Calculated properties

Ba2AmWO6 in C2/m | r²SCAN+U | nearest neighbours (W–O): 1.92 Å | nearest neighbours (Am–O): 2.27 Å | nearest neighbours (Ba–O): 2.79 Å
Rb2HAsO4·2H2O in P21/c | r²SCAN | electrons per atom (filled shells, As 4p): 1.2 | band centre from the valence band top (filled shells, As 4p): -3.87 eV | electrons per atom (filled shells, O 2p): 5.0 | band centre from the valence band top (filled shells, O 2p): -2.10 eV
Li6AsP in P-6m2 | r²SCAN | nearest neighbours (Li–As): 2.48 Å | nearest neighbours (Li–P): 2.48 Å | nearest neighbours (Li–Li): 2.49 Å
HfZrPdAu in P4mm | r²SCAN | interband ε2 (3 eV): 17 | interband ε2 (5 eV): 10